- (01-1)-oriented triclinic Nd(NH2SO3)3·2H2O surface (space group P-1, No. 2), top layer O (out of HO), then H, H (out of HO) and HSO: r²SCAN+rVV10 (remark: 4f levels left out) filled surface states above valence top 0.45 eV, tensile surface stress averaged over directions 0.1 N/m